DFT results

the aqueous half-reaction [SnF(OH)5]²⁻ + 2 H⁺ + 2 e⁻ ⇌ [SnF(OH)3]²⁻ + 2 H2O by ωB97M-V/SMD//B3LYP-D4 with no outer waters (remark: this method missed its lab check; the method's mean absolute error on like measurements is 0.49 V) => standard reduction potential vs SHE -0.13 V
the gas-phase ion-pair formation e⁻ + InCl3(thf) → InCl2(thf)⁺ + Cl⁻ + e⁻, thf: tetrahydrofuran by B2GP-PLYP-D3(BJ)//ωB97X-D3(BJ) (remark: not checked against measurements) => thermochemical threshold energy at 0 K 7.15 eV
HBr* → Br* + H* on N/Ti-terminated TiN(100) by RPBE//rev-vdW-DF2 (remark: no saddle was found on the path; a reactant or product has no intact minimum) => energy of the proposed path's top relative to the gas-phase reactant 0.09 eV
dissociative electron ionisation of an isolated IrI(CO)3 molecule giving neutral Ir(CO)3, I⁺ and 2 outgoing electrons by r2SCAN-D4//ωB97X-D3(BJ) (remark: not checked against measurements; includes a large, rough spin-orbit shift) => thermochemical threshold energy at 0 K 13.30 eV
bare W(110), reaction [C2H3O2]* + MoO2Cl2 → Cl* + [C2H3O2]MoO2Cl* at a full inhibitor layer of acetic acid (bound by AcOH → C2H3O2* + ½ H2; 7.4 per nm²), less one molecule per cell,, 1.48 nm² cell, gas at 10 Pa by transition-state theory on rev-vdW-DF2//r2SCAN+rVV10 (remark: not checked against measurements; from a constrained structure, not a true saddle; the product can fall back, so it assumes a further step that takes 1 s; with estimated vibrations) => log10 of the net rate per site in s⁻¹, ignoring competing reactions (250 °C) -14.4, log10 of the net rate per site in s⁻¹, ignoring competing reactions (400 °C) -14.4, log10 of the net rate per site in s⁻¹, ignoring competing reactions (550 °C) -14.3
InGaZnO4:Ta (R3m) at a doping concentration of 7.7×10²⁰ cm⁻³ (6.25% of In replaced), periodically doped crystal, Ga and Zn segregated by layer, neutral dopants, cell held at the pristine r2SCAN size and shape, no spin-orbit interaction by LAK on r2SCAN geometries (remark: not checked against measurements) => calculated band gap of the undoped host 1.978 eV
gas-phase dissociation Si(CH2tBu)(OMe)3 → Si(CH2tBu)(OMe)2 + OCH3 by B2GP-PLYP-D3(BJ)//ωB97X-D3(BJ) (remark: not checked against measurements) => bond dissociation energy at 0 K 5.23 eV
O3 adsorbed on a free monolayer of MoS2, coverage 0.72 per nm², reacted: split into O (on S) and O2 (unbound), 1 O-O bond opened by HSE06-D3//r2SCAN+rVV10 (remark: not checked against measurements; other products may be lower) => reactive adsorption energy from the gas (negative if exothermic) -2.61 eV
adatom on Ru(0001), surface area of 1.57 nm² per cell by r2SCAN+rVV10 => work function 4.77 eV
single Al adatom on Si(100)-(2×1):Cl (1 Cl per Si dimer atom) by PBEsol (remark: the same calculation in r2SCAN+rVV10 missed its lab check on barriers; a lower site between the capping atoms may have been missed) => hopping diffusion barrier in the easiest direction 0.638 eV
I–Pt pair (neutral atoms, isolated), lowest electronic state found, classical scattering, repulsive part of the potential, vs. center-of-mass energy by scalar-relativistic CCSD(T) (remark: not checked against measurements; less sure, as one determinant describes the pair poorly) => momentum-transfer cross section (at 3000 eV) 1.26 Å²
the gas-phase dissociative electron attachment e⁻ + As2H4 → AsH2AsH⁻ + H, parent molecule: diarsane by CCSD(T)//ωB97X-D3(BJ) (remark: not checked against measurements) => thermochemical threshold energy at 0 K 1.48 eV